A surface Rh atom (bonded to 9 Rh, and to C of the adsorbate; 0.1 Å above the adsorbate-free surface's top heavy atom; one of 2 alike) beside the adsorbed product of the step Cu(acac)2 → Cu(acac)* + acac* on pristine Rh(111) (surface concentration Γ = 1.01 nm⁻²) was studied in r2SCAN on r2SCAN+rVV10 geometries (remark: the product may have lower forms), where its ground-state QTAIM charge of Rh equals 0.08 e, its Bader charge on core-ionised Rh, counting the hole's positive charge equals -0.05 e and its range (max − min) of Rh 3d5/2 shifts over like atoms in the initial-state approximation equals 0.13 eV.
an extra Rh atom in amorphous MgSiO3 (charge +3, mean over cells' lowest sites) was studied in r²SCAN (remark: a learned potential made the glass), where its Bader charge on the Rh atom equals 1.40 e and its total spin moment M_tot equals 0.0 μ_B.